Crystal; Symmetry; Theory; Result
WTiCa2O6; No. 2; r²SCAN+U; valence-band separation Ev1 − Ev2 within the VBM spin channel 0.00 eV
Gd4C2Cl3; No. 62; DFT (r2SCAN); "Gd 5d electron count per atom (filled states) 1.8; occupied Gd 5d band center relative to the Fermi level -3.33 eV; Gd 4f electron count per atom (filled states) 7.0; occupied Gd 4f band center relative to the Fermi level -5.31 eV; C 2p electron count per atom (filled states) 3.3; occupied C 2p band center relative to the Fermi level -2.07 eV"
ordered Sr0.5Ca0.5UO4; No. 166; DFT (r2SCAN); "G 61.2 GPa; modulus of elasticity 162 GPa; Poisson's ratio 0.32; density 7.66 g/cm^3; hydrostatic bulk modulus 150 GPa; AU 1.0"
InCuNaBr6; No. 5; r²SCAN+rVV10; electron effective mass 8.20 m₀
Ni3MgN; No. 221; DFT (r2SCAN); "real part of the dielectric function at 633 nm 1.4; ε2 at 633 nm 11"
RhSO4F; No. 2; DFT (r2SCAN); "calculated volume deformation potential of the minimum direct band gap -2.23 eV; hydrostatic bulk modulus 62.0 GPa"
Fe2BiYO6; No. 146; r²SCAN+U; "valence band effective density of states Nv at 300 K 2.7e+20 cm⁻³; valence-band separation Ev1 − Ev2 within the VBM spin channel 0.35 eV; separation of the valence-band edges of the two spin channels 0.00 eV"
Ba2Zn5Ge3; Ibam; DFT (r2SCAN); "average QTAIM atomic volume of Ba 25.6 Å3; average QTAIM atomic volume of Zn 18.0 Å3; average QTAIM atomic volume of Ge 24.8 Å3"